DFT (r2SCAN) run on Ti at the symmetric (10-11)[1-210] tilt GB in Ru (hcp), substitutional solute on the Ru site, 7.6 atoms nm⁻² finished: minimum Ti-Ru internuclear distance = 2.61 Å, min. Ti-Ti interatomic distance, d_min = 2.70 Å, Bader charge on the titanium solute = 1.35 e, increase in normal expansion over the pure, solute-free grain boundary = 0.13 Å